First-principles data

Compound; Symmetry; Case; Theory; Remark; Result
β-Si3N4(0001) functionalized with NH2 at 6.0/nm² and NH at 6.0/nm²; -; "band of the rock of CH3 bonded to N (the highest in wavenumber of 4 such; 2 modes per cell) at the reacting site after the step N-H* + HfCp(NMe2)3 → N-Hf(C5H5)(NMe2)2* + HNMe2, slab model with a cell area of 1.5 nm²"; DFT (PBEsol); "such values missed their lab check in r2SCAN+rVV10; the product may have lower forms"; harmonic band position averaged over modes with intensities as weights 1219 cm⁻¹
α-quartz SiO2; P3221; Cd on Si's site, in its lowest form at each charge; DD-r2SCAN; "the supercell may bias an open shell's anisotropy; not checked against measurements"; "dΔE_f/dε for (001) in-plane biaxial strain (positive in tension), q = -1, εF = 0 at the VBM -129 meV/%; lowest slope of formation energy vs. tensile strain among defect orientations, uniaxial stress along [100], charge -1, Fermi level at the valence band maximum -89 meV/%; max ∂E_form/∂ε for [100] uniaxial stress, tension positive, maximum taken over orientations, charge state q = -1, εF = VBM 8 meV/%"